Computed values

cesium mercury zinc selenide Cs$_2$HgZn$_2$Se$_4$ (No. 12)
functional: r2SCAN+rVV10
average QTAIM atomic volume of Cs: 36.7 Å³
average QTAIM atomic volume of Hg: 23.7 Å³
average QTAIM atomic volume of Zn: 14.4 Å³
average QTAIM atomic volume of Se: 33.8 Å³

C$_{12}$H$_{18}$Mn$_3$N$_4$O$_{18}$ (No. 2)
functional: r2SCAN+U+rVV10
C$_{44}$: 33.7 GPa
C$_{55}$: 15.1 GPa
C$_{66}$: 19.5 GPa
C$_{14}$: 1.3 GPa
C$_{15}$: -4.8 GPa
C$_{16}$: 4.3 GPa

Ru-Rh-Ga compound Ru$_4$RhGa$_5$ (No. 123)
functional: r2SCAN
V$_{zz}$(Rh): -1.43 ×10²¹ V/m²
η$_Q$(Rh): 0.00

Sr-Cu-Ga compound Sr$_3$Cu$_2$Ga$_4$ (No. 12)
functional: r2SCAN
ω$_p$: 3.15 eV
Fermi-surface rms average of v$_F$: 4.37 ×10⁵ m/s
ρ·λ: 23.5 ×10⁻¹⁶ Ω m²
lowest free-carrier plasma energy: 2.15 eV
maximum Drude plasma frequency: 3.99 eV
ρλ along the most favorable axis: 15.0 ×10⁻¹⁶ Ω m²

Y-Rh-Sn compound Y$_3$Rh$_8$Sn (No. 160)
functional: r2SCAN
DOS at E$_F$ with SOC: 0.69 per eV per atom

ordered PuI$_{0.5}$Cl$_{1.5}$ (No. 12)
functional: r2SCAN+U
calculated band gap: 0.4 eV

Y-Zr-In compound Y$_2$ZrIn (No. 123)
functional: r2SCAN
width of the photon-energy range with hyperbolic dispersion: 0.00 eV
absorptive part ε$_2$ of the interband dielectric function averaged from 800 to 2500 nm: 35

PtTeCl$_2$ (No. 2)
functional: HSE06
calculated band gap: 1.8 eV

GdPtSb (F-43m)
functional: r2SCAN
calculated band gap: 0.4 eV

Y-Pt-Sn compound Y$_2$PtSn$_2$ (No. 12)
functional: r2SCAN
n(Sn 5p) per atom summed over filled states: 3.0
tin 5p band centre (filled states only, Fermi level at zero): -2.97 eV

yttrium magnesium neptunium oxide YMgNpO$_6$ (No. 163)
functional: r2SCAN + spin-orbit coupling
valence-band spin-splitting energy: 0.00 meV
valence-band linear Rashba/Dresselhaus spin-splitting coefficient: 0.00 eV Å
conduction-band spin splitting: 0.00 meV
CB spin-splitting coefficient α: 0.00 eV Å

Sr-Cu-Al compound SrCu$_2$Al$_3$ (No. 63)
functional: r2SCAN
heat of formation: -0.3 eV atom⁻¹

Fr$_2$Se$_2$O$_5$ (No. 8)
functional: r2SCAN+rVV10 shifted to the HSE06 gap
static refractive index n(0): 1.78
electronic contribution to the dielectric constant: 3.17
index of refraction at 589 nm: 1.81
birefringence in the long-wavelength limit: 0.130
Δn(589 nm): 0.139
Abbe number: 36

barium magnesium silver germanide BaMg$_2$AgGe (No. 107)
functional: r2SCAN
absorption cross section per particle volume (C$_{abs}$/V) for a small sphere immersed in water, 400 to 700 nm: 17 μm²/μm³
absorption cross section per particle volume (C$_{abs}$/V) for a small sphere immersed in water, 700 to 1350 nm: 6.1 μm²/μm³

yttrium rhodium tin germanide Y$_3$Rh$_9$Sn$_3$Ge$_2$ (No. 189)
functional: r2SCAN
average QTAIM atomic volume of Y: 14.2 Å³
average QTAIM atomic volume of Rh: 19.0 Å³
average QTAIM atomic volume of Sn: 17.3 Å³
average QTAIM atomic volume of Ge: 13.5 Å³

Cu2HgSiTe3S (Cm)
functional: r2SCAN+rVV10
electron effective mass along b: 0.13 m_e
electron effective mass along [100]: 0.16 m_e
m$_e$* (⊥ ab): 0.36 m_e

Rb4Zr6BCl18 (C2/m)
functional: r2SCAN+rVV10 shifted to the HSE06 gap
index of refraction at 52° to the a-axis for a wavelength of 589 nm: 2.22
real part of the refractive index for E ∥ b at 589 nm: 2.28
principal refractive index at 589 nm (axis inclined 26° to c): 2.37

Ti-Ni-Zn-Al compound TiNi$_2$ZnAl$_4$ (No. 139)
functional: r2SCAN
shear modulus μ: 87.0 GPa
E-modulus: 215 GPa
ν: 0.23
calculated density: 5.20 g/cm3
B: 134 GPa
A^U: 0.13

Cr$_2$Sr$_2$OSe$_2$F$_2$ (No. 139)
functional: r2SCAN
average QTAIM atomic volume of Sr: 17.0 Å³
average QTAIM atomic volume of Cr: 10.9 Å³
average QTAIM atomic volume of O: 12.8 Å³
average QTAIM atomic volume of Se: 30.6 Å³
average QTAIM atomic volume of F: 13.9 Å³

tantalum tungsten sulfide Ta$_4$WS$_8$ (No. 194)
functional: r2SCAN
n(W 5d) per atom summed over filled states: 4.8
tungsten 5d band centre (filled states only, Fermi level at zero): -3.69 eV
n(Ta 5d) per atom summed over filled states: 4.0
n(S 3p) per atom summed over filled states: 4.4
sulfur 3p band centre (filled states only, Fermi level at zero): -4.53 eV

Sr-Zn-Ga compound Sr$_3$Zn$_9$Ga$_2$ (No. 71)
functional: r2SCAN
DOS(E$_F$): 0.40 per eV per atom

magnesium titanium nickel antimonide MgTiNi$_2$Sb$_2$ (No. 122)
functional: r2SCAN
splitting of the top two valence bands: 0.05 eV

cesium manganese protactinium selenide CsMnPaSe$_3$ (No. 63)
functional: r2SCAN+rVV10
site-resolved magnetic moment (Mn): 3.86 μB
site-resolved magnetic moment (Pa): -1.05 μB

lithium manganese protactinium selenide LiMnPa$_2$Se$_6$ (No. 146)
functional: r2SCAN+rVV10
calculated band gap: 0.4 eV

Mg-Cu-Au-In compound MgCuAuIn (No. 216)
functional: r2SCAN
average Bader charge of Mg: 1.62 e
average Bader charge of Cu: -0.41 e
average Bader charge of Au: -1.50 e
average Bader charge of In: 0.30 e

Li2CuAl2 (R-3m)
functional: r2SCAN
average QTAIM atomic volume of Li: 3.4 Å³
average QTAIM atomic volume of Cu: 27.7 Å³
average QTAIM atomic volume of Al: 17.0 Å³

SnP$_4$O$_{11}$ (No. 64)
functional: r2SCAN shifted to the HSE06 gap
refractive index n$_a$ at 589 nm: 1.61
real part of the refractive index for E ∥ b at 589 nm: 1.64
c-axis refractive index at 589 nm: 1.62

Fe-Cu-Zn compound FeCu$_2$Zn$_8$ (No. 12)
functional: r2SCAN
heat of formation: 0.0 eV atom⁻¹

Sr-Au-Al compound Sr$_2$AuAl (No. 11)
functional: r2SCAN
calculated band gap: 0.0 eV

potassium sodium thallium bromide K$_2$NaTlBr$_6$ (No. 14)
functional: r2SCAN+rVV10
n(K 3p) per atom summed over filled states: 6.0
occupied K 3p band centre relative to the VBM: -11.53 eV
n(Tl 6s) per atom summed over filled states: 1.1
occupied Tl 6s band centre relative to the VBM: -5.26 eV
n(Tl 6p) per atom summed over filled states: 1.4
n(Br 4p) per atom summed over filled states: 5.5

Ti3TaNb (C2/m)
functional: r2SCAN
remark: metallic, and in good metals electrons carry most of the heat
Pugh ratio (K/G): 3.69
longitudinal acoustic velocity: 4.75 km s⁻¹
sound velocity v$_T$ (shear mode): 2.12 km s⁻¹
mean sound speed: 2.39 km s⁻¹
Θ$_D$: 274 K
theoretical minimum κ$_L$: 0.74 W/mK

lithium manganese oxide Li$_4$Mn$_3$O$_7$ (No. 2)
functional: r2SCAN+U
m$_e$*: 2.10 m_e